According to HSE, BiTeF [No. 156] has a calculated band-gap energy of 1.60 eV.
According to HSE, tetragonal Mg2TiO4 has a calculated band-gap energy of 5.31 eV.
At the r²SCAN level, Au2As2O7 [No. 44] shows a calculated band-gap energy of 1.03 eV.
At the HSE level, LaThO2N [No. 156] shows a calculated band-gap energy of 3.78 eV.